Calculated properties

H in-diffusion saddle point at the (100)-oriented Cu surface, the most weakly bound atom of an adsorbed layer of 15.4 H atoms/nm² (9 per cell), with the others left on the surface, between its most stable site on the surface and that up to 2.15 Å deep by rev-vdW-DF2 (remark: the saddle leads to a state with another adatom moved) => largest atomic displacement in the host lattice caused by all the cell's hydrogen atoms together 0.81 Å, total strain energy of the substrate in the simulation cell, arising from all its H atoms 1.03 eV
the transition state for diffusion of F into the W(110) surface, the most weakly bound atom of an adsorbed layer of 10.5 F atoms/nm² (6 per cell), with the others left on the surface, between its most stable site on the surface and that up to 2.15 Å deep by rev-vdW-DF2 (remark: the saddle leads to a state with another adatom moved) => largest atomic displacement in the host lattice caused by all the cell's fluorine atoms together 0.77 Å, total strain energy of the substrate in the simulation cell, arising from all its F atoms 3.53 eV